We ran r2SCAN+rVV10 on CH6CaN2O10Re2 (P-1, #2) and found that its monolayer ionization potential is 7.54 eV, its monolayer electron affinity χ is 3.27 eV, its layer thickness between outermost atomic planes is 8.66 Å, its stacking period per layer in the parent crystal is 8.26 Å and its closest atomic contact between neighboring layers is 1.95 Å.

We ran HSE06 on a F_Te center in Ag2CdSiTeSe3 (Cm, #8) and found that its (0/+1) defect level above the top of the valence band is 1.19 eV and its (0/+1) defect level below the bottom of the conduction band is 0.02 eV.

We ran r2SCAN+rVV10 with HSE06 band edges on a V_Sn center in Ag2CdSnSeS3 (Cm, #8) and found that its (+1/+2) defect level above the top of the valence band is 0.44 eV, its (+1/+2) defect level below the bottom of the conduction band is 0.68 eV, its (0/+1) defect level above the top of the valence band is 0.79 eV and its (0/+1) defect level below the bottom of the conduction band is 0.33 eV.

When a S_P center in rock-salt lanthanum monophosphide (Fm-3m, #225) is calculated with HSE06, the (0/+1) defect level above the top of the valence band is 0.13 eV and the (0/+1) defect level below the bottom of the conduction band is 0.00 eV.

We ran r2SCAN+rVV10 with HSE06 band edges on Te on Se's site in BaCuScTe2Se (Cmcm) (in the growth that favours it most) and found that its ΔEf(q = 0) with the Fermi energy at the VBM is 0.02 eV.

We ran r²SCAN on a dilute Sn solute in ZrCu4Ag (F-43m) (remark: it replaces Ag) and found that its solution enthalpy at the solid solubility limit is 0.09 eV and its solute-induced volume change is 4.0 Å³ per solute atom.

When In vacancy in CuInSiS4 (I-4) is calculated with r2SCAN with HSE06 band edges (remark: further charges may be stable), the FWHM at 300 K of the luminescence from electron capture by a centre of charge -2 is 0.28 eV.

When the Sc_Zr-V_O associate in monoclinic zirconium(IV) oxide is calculated with r²SCAN, the (+1/+2) defect level above the top of the valence band is -0.22 eV, the (0/+1) defect level above the top of the valence band is 3.21 eV and the (−1/0) defect level above the top of the valence band is 3.76 eV.

When Ba2CaSnS4(111) surface (P2/m, #10) (Ba2CaSnS4 termination above Ba2CaSnS4) is calculated with r2SCAN+rVV10, the Δz of surface S (positive away from the slab center) is -0.06 Å, the Δz of surface Ca (positive away from the slab center) is -0.21 Å and the Δz of surface Sn (positive away from the slab center) is -0.15 Å.

When Sr vacancy in SrZn2(AsO4)2 (P21/c) is calculated with r2SCAN with HSE06 band edges (remark: further charges may be stable), the number of unpaired electrons in the +2 charge state is 0.00, the number of unpaired electrons in the 0 charge state is 0.00, the number of unpaired electrons in the -1 charge state is 1 and the number of unpaired electrons in the -2 charge state is 0.00.

We ran r2SCAN with HSE06 band edges on a N_O center in thortveitite (scandium pyrosilicate) (most favourable growth environment for this defect, position 4i, (x, y, z) = (0.39, 0, 0.72)) (remark: further charges may be stable) and found that its ΔHf (EF = E_VBM + Eg/2) is 2.05 eV.

We ran r2SCAN+rVV10 with HSE06 band edges on a V_N center in C18H15CrNO3 (P-1, #2) (host decomposition products as atomic reservoirs) and found that its ΔHf (EF = E_VBM + Eg/2) is 1.46 eV.